{"formula": "orthorhombic Al2WO6", "sg": "Pbcn", "xc": "r²SCAN", "net magnetic moment [μB/atom]": 0.00}